Calculated properties

formula; symmetry; functional; remark; result
Sr3Zn4Ge4; Immm; r²SCAN; metallic, and in good metals electrons carry most of the heat; "bulk/shear modulus ratio 1.36; longitudinal sound velocity 4.52 km/s; shear-wave speed cs 2.75 km/s; mean sound speed 3.04 km/s; TD 321 K; κL,min 0.70 W m-1 K-1"
Au₂AgPt₃; P-3m1; r²SCAN; -; "real permittivity ε′ at 633 nm -9.9; ε″(633 nm) 18"
Bi₅Ba₈I; I-4; r2SCAN+rVV10; -; "nearest-neighbour Ba–Bi distance 3.47 Å; nearest-neighbour Ba–I distance 3.66 Å"
FeTlCl₄; P2₁/m; r2SCAN+U+rVV10; -; "formation energy relative to the convex hull 16 meV atom⁻¹; theoretical density 3.67 g cm⁻³; formation energy with SOC -1.065 eV/atom"